compound; symmetry; system; method; remark; result
Pb₃HgTe₄; Cmmm; -; GFN1-xTB (tight binding); -; volume 29.5 Å³/atom
HgGaAlTeSe3; P1; -; PET-OMAD-S+D3(BJ) (machine-learned potential); -; "shear modulus (Hill average) 20.56 GPa; Young's modulus (Hill average) 52.55 GPa; highest zone-centre vibration of the computed cell 377.0 cm⁻¹; energy of mixing from HgGaAlTe4 and HgGaAlSe4 in the I-4 structure 6.430 meV/atom; Poisson's ratio (Hill average) 0.278; longitudinal speed of sound in a polycrystal 3.300 km/s"
CrF₆; R-3; pressure: 2 GPa; r2SCAN+rVV10; doubtful; "lattice constant a 4.605 Å; lattice constant c 12.66 Å; change in volume -8.011 %"
Al₂CS; P-4m2; pressure: 4.5 GPa; r²SCAN; -; volume 14.7 Å³/atom
WRu3; Pmm2; -; r²SCAN; -; volume 14.1 Å³/atom
CaAuSi; P4/nmm; -; HSE; -; formation energy -0.44 eV/atom
Sn2SiGe3; P3m1; -; optB88-vdW; -; formation energy 0.11 eV/atom
LiZnPO₄; I-4; ε = +1% along [100], all other strain components zero; optB88-vdW+U; -; "energy relative to the unstrained cell 0.172 meV/atom; uniaxial stress, positive in tension 0.962 GPa"
Nb₃CrC₄; Pm-3m; -; HISS; -; volume 10.6 Å³/atom
K₂CuIrH₆; P-3m1; -; HSE; doubtful; hole mass (harmonic mean over directions) 1.650 m_e
CdGe₂SeTe₂; P3m1; -; DFT-LDA; doubtful: the cell is unstable against strain in DFT; "elastic constant C11 94.39 GPa; elastic constant C12 38.31 GPa; elastic constant C13 34.74 GPa; elastic constant C33 68.40 GPa; elastic constant C44 0.55 GPa"
Ta2Mo2Se5Te3; P3m1; -; mTASK; -; net magnetic moment 0.16 μB/atom